{"compound": "monoclinic Ag2CdSSe3Sn", "space_group": "Cm, monoclinic", "system": "I incorporated on the Se sublattice (site 2 of 2), 1 in 12", "method": "r²SCAN", "a-axis lattice constant [Å]": 8.360, "unit cell dimension b [Å]": 8.548, "unit cell dimension c [Å]": 7.460, "⟨dNN⟩ (dopant site, 4-fold coordination) [Å]": 2.997, "volumetric strain based on volume per atom [%]": 2.170}
{"compound": "tetragonal IrLa2O2P2Rh", "space_group": "P-4m2, tetragonal", "method": "r²SCAN", "a-axis lattice constant [Å]": 4.021, "unit cell dimension c [Å]": 8.612}
{"compound": "monoclinic Al4AsGaP4", "space_group": "Cm, monoclinic", "method": "WC", "remark": "doubtful: it includes the strain energy of another functional's geometry", "E_f [eV atom⁻¹]": -0.53}
{"compound": "Ba4ScBi3O12", "space_group": "Im-3m", "system": "neutral Ba vacancy, 40-atom cell", "method": "r²SCAN", "mean outward relaxation of the nearest neighbours around the defect [Å]": 0.150, "maximum host-atom displacement Δr_max [Å]": 0.159}
{"compound": "trigonal AgGaP2Se6", "space_group": "P-31c, trigonal", "system": "Cd incorporated on the Ga sublattice, 1 in 4", "method": "LDA", "remark": "doubtful: it includes the strain energy of another functional's geometry", "ΔE_sub [eV]": 0.40}
{"compound": "triclinic BO3Sb", "space_group": "P-1, triclinic", "system": "isolated sheet, 4 layers", "method": "PET-OMat-S+D3(BJ) (machine-learned potential)", "cleavage energy [J/m2]": 0.41}
{"compound": "cubic GaHfMgRh", "space_group": "F-43m, cubic", "method": "MS0", "refractive index n (λ = 193 nm)": 1.280, "extinction coefficient k at 193 nm": 2.337}
{"compound": "rhombohedral C4Cr2NbTa", "space_group": "R-3m, rhombohedral", "method": "PBEsol", "transverse sound velocity vt of the polycrystalline aggregate [km/s]": 4.486, "ΘD (elastic) [K]": 693.3}
{"compound": "HfSnS2", "space_group": "R-3m", "method": "PBEsol", "lowest q = 0 optical phonon frequency ν_opt (minus sign if imaginary) [cm^-1]": 29.76}
{"compound": "cubic ClLi6O5P", "space_group": "F-43m, cubic", "system": "neutral Li vacancy defect, 52-atom cell", "method": "r²SCAN", "mean outward relaxation of the nearest neighbours around the defect [Å]": 0.087, "maximum host-atom displacement Δr_max [Å]": 0.279}
{"compound": "tetragonal BaCu2O2", "space_group": "I41/amd, tetragonal", "system": "Ti incorporated on the Ba sublattice, 10% Ti", "method": "r²SCAN", "remark": "doubtful: the moment doesn't fit the electron count, so bands are partly filled on this k-mesh", "total spin magnetic moment of the cell [Bohr magnetons]": 0.919, "max. atomic spin moment ms [Bohr magnetons]": 0.742}
{"compound": "monoclinic HgPoSe2", "space_group": "C2/m, monoclinic", "system": "isolated sheet, 3 layers", "method": "HSE06+D3", "electron effective mass m* [m_e]": 0.30}